{"compound": "Al2 La1 Y1", "space_group": "Fm-3m, #225", "method": "RPA@r2SCAN", "remark": "doubtful: it includes the strain energy of another functional's geometry", "energy of formation [eV per atom]": -0.43}
{"compound": "CdSn4Se5", "space_group": "I4/mmm", "method": "HSE06", "energy of formation [eV per atom]": -0.43}
{"compound": "C18H8N4Te2", "space_group": "C2/m, #12", "method": "r2SCAN+D3(BJ)", "energy of formation [eV per atom]": 0.14}
{"compound": "O6 Ru1 Sc1 Sr2", "space_group": "P-1, #2", "method": "PBEsol", "energy of formation [eV per atom]": -2.60}
{"compound": "PbGe3", "space_group": "P-4m2", "method": "LDA", "energy of formation [eV per atom]": 0.17}
{"compound": "In2 O6 Pb3", "space_group": "I4/mmm, #139", "method": "r2SCAN+rVV10", "remark": "doubtful: it includes the strain energy of another functional's geometry", "energy of formation [eV per atom]": -1.39}
{"compound": "Co1 Fe5 Ni4", "space_group": "Cmmm, #65", "method": "SevenNet-l3i5 (machine-learned potential)", "energy of formation [eV per atom]": -0.08}
{"compound": "Cu2 Hf1 Rb2 Te4", "space_group": "C2/m, #12", "method": "PET-OMat-S (machine-learned potential)", "energy of formation [eV per atom]": -0.70}